Calculated properties

At the r²SCAN level, orthorhombic ordered ZrIn0.5Al0.25Ga0.25 (Cmmm) (-2% (001) biaxial strain) (remark: doubtful) shows an energy relative to the unstrained cell of 11.56 meV/atom.
At the GGA-PBEsol level, WZ indium(III) arsenide (+1.6% biaxial strain parallel to (10-10), zero out-of-plane strain) shows an energy relative to the unstrained cell of 4.982 meV/atom and a mean in-plane stress, positive in tension of 1.982 GPa.
At the PET-OMAD-S (machine-learned potential) level, Cd7STe6 (R3m) (-0.5% biaxial strain in the (0001) plane) shows an energy relative to the unstrained cell of 0.391 meV/atom and a mean in-plane stress, positive in tension of -0.370 GPa.
According to SevenNet-l3i5 (machine-learned potential), CsCl-type iron monoaluminide (uniaxial strain ∥ [110]: -2%) has an energy relative to the unstrained cell of 4.181 meV/atom and a uniaxial stress, positive in tension of -5.652 GPa.